Computed values

Task: estimate the PBEsol on r2SCAN+rVV10 geometries result for perovskite-type SrTiO3 in which aluminum replaces 1 of the titanium atoms and fluorine replaces 1 of the oxygen atoms in 4 formula units (zero-stress geometry in P4, lowest-energy atomic arrangement found, axes chosen so that a_pc ≤ b_pc ≤ c_pc) (remark: this method missed its lab check).
Answer: aa component of the electronic dielectric tensor 5.35, high-frequency dielectric constant along b 5.35 and high-frequency dielectric constant along c 5.09

Q: What does DFT-PBEsol give for a periodic anatase TiO2/SnO2 (100) heterostructure (1 and 1 cation planes in turn, stress-free, space group Pmma, the ideal anatase cell's axes) (remark: the same calculation in PBEsol on the r2SCAN+rVV10 structure missed its lab check)?
A: The aa component of the electronic dielectric tensor is 5.61, the high-frequency dielectric constant along b is 5.13 and the high-frequency dielectric constant along c is 5.10.

Task: estimate the PBEsol on r2SCAN+rVV10 geometries result for the 8-formula-unit anatase TiO2 supercell with 1 Si substituted for Ti ((101) film at +2% biaxial strain, space group Cm, the ideal anatase cell's axes) (remark: this method missed its lab check).
Answer: aa component of the electronic dielectric tensor 6.51, high-frequency dielectric constant along b 6.30 and high-frequency dielectric constant along c 6.06

Q: What does PBEsol on r2SCAN+rVV10 geometries give for Gd-doped anatase TiO2 with 2 Gd substituting for Ti and 1 oxygen vacancy per 16 formula units (most stable of the configurations tested, unstressed, P1 space group, axes in the ideal anatase setting with a ≤ b) (remark: this method missed its lab check; the anatase cell is probably only metastable)?
A: The aa component of the electronic dielectric tensor is 5.83, the high-frequency dielectric constant along b is 6.07 and the high-frequency dielectric constant along c is 5.51.